[ωB97M-V//ωB97X-D3(BJ)] gaseous TeCl(OMe), name: chloro(methoxo)tellurium: Te 5p character of the excess-electron orbital in the relaxed anion = 86 %, Cl 3p character of the excess-electron orbital in the relaxed anion = 10 %, r_rms of the extra electron's orbital in the relaxed anion = 1.8 Å